First-principles data

Zn<sub>2</sub>CdCa<sub>2</sub>Te<sub>5</sub> (I-4m2) was studied in r²SCAN+D4, where its hole effective mass (harmonic mean over directions) equals 0.533 m₀. Ga2S2BrI (Pmm2) was studied in r²SCAN+D3(BJ) (remark: doubtful), where its hole effective mass (harmonic mean over directions) equals 0.471 m₀. FeLiBr<sub>4</sub> (I-4) was studied in DFT-r2SCAN, where its hole effective mass (harmonic mean over directions) equals 1.254 m₀ and its highest spin magnetic moment among all atomic sites equals 3.868 μ_B. Sb<sub>2</sub>GaN<sub>2</sub>As (P3m1) was studied in HSEsol (remark: doubtful), where its hole effective mass (harmonic mean over directions) equals 0.501 m₀. Within TASK, NbNa<sub>2</sub>RbO<sub>4</sub> (I-42m) (remark: doubtful) is found to have a hole effective mass (harmonic mean over directions) of 4.585 m₀. Within DFT (LDA), NaLi₂SeCl (I4mm) is found to have a hole effective mass (harmonic mean over directions) of 0.984 m₀. Within DFT-r2SCAN, InCd<sub>2</sub>KSe<sub>2</sub>S<sub>2</sub> (Fmm2) is found to have a hole effective mass (harmonic mean over directions) of 0.548 m₀. Within TASK, CoSiO<sub>3</sub> (Pmma) (remark: doubtful) is found to have a hole effective mass (harmonic mean over directions) of 3.894 m₀. Within DFT-PBEsol, MgSiAsP (I212121) is found to have a hole effective mass (harmonic mean over directions) of 0.281 m₀, an isotropic shear modulus μ (Hill approximation) of 29.33 GPa, a VRH Young's modulus of 76.96 GPa, a ν<sub>H</sub> of 0.312 and a longitudinal sound velocity v<sub>l</sub> (polycrystalline) of 5.989 km/s. Within HLE17, Ge2SeTe (R3m) is found to have a hole effective mass (harmonic mean over directions) of 0.463 m₀. Cd<sub>4</sub>BeS<sub>5</sub> (I-4m2) was studied in DFT-r2SCAN, where its hole effective mass (harmonic mean over directions) equals 0.405 m₀. Within DFT-PBEsol, half-Heusler PbPtHf is found to have a hole effective mass (harmonic mean over directions) of 0.260 m₀, an isotropic shear modulus μ (Hill approximation) of 58.51 GPa, a VRH Young's modulus of 154.2 GPa, a C<sub>11</sub> of 208.2 GPa, a C<sub>12</sub> of 107.8 GPa and a C<sub>44</sub> of 64.81 GPa. Al<sub>5</sub>PAs<sub>2</sub>Sb<sub>2</sub> (Imm2) was studied in DFT-PBEsol, where its hole effective mass (harmonic mean over directions) equals 0.346 m₀, its isotropic shear modulus μ (Hill approximation) equals 35.63 GPa, its VRH Young's modulus equals 90.58 GPa, its ν<sub>H</sub> equals 0.271 and its empirically predicted hardness H<sub>V</sub> equals 5.380 GPa. Within DFT-r2SCAN, Na<sub>3</sub>K<sub>3</sub>H<sub>4</sub>F<sub>2</sub> (Cm) is found to have a hole effective mass (harmonic mean over directions) of 5.628 m₀, a maximum phonon frequency at Γ (simulation cell) of 913.3 cm^-1 and a mixing enthalpy with respect to P-3m1 K<sub>3</sub>H<sub>2</sub>F and P-3m1 Na<sub>3</sub>H<sub>2</sub>F of 51.20 meV atom⁻¹. Within WC, BaCaAg4S4 (C2/m) is found to have a hole effective mass (harmonic mean over directions) of 0.368 m₀. Within r²SCAN+rVV10, InB<sub>4</sub>PAs<sub>4</sub> (I-4) is found to have a hole effective mass (harmonic mean over directions) of 0.263 m₀.